Calculated properties

When substitutional Br on the As site in rock-salt InAs (No. 225) (1 out of 16) is calculated with r2SCAN meta-GGA (remark: doubtful), the density of states within about 0.4 eV of the Fermi energy is 0.459 states/eV per atom. When a neutral B interstitial in Pt5Cu6 (P1) (33-atom cell) is calculated with HSE06 hybrid DFT, the density of states within about 0.4 eV of the Fermi energy is 0.344 states/eV per atom. When a Mn(Ru) center (13-fold site) in MoRu3Si2 (P4/mmm) (1 in 12) is calculated with HSE06 hybrid DFT (remark: doubtful: the cell isn't fully relaxed), the density of states within about 0.4 eV of the Fermi energy is 0.303 states/eV per atom. When a neutral Ni vacancy in Ir3Ni (Pmmm) (32-atom cell) is calculated with r2SCAN meta-GGA, the density of states within about 0.4 eV of the Fermi energy is 1.086 states/eV per atom.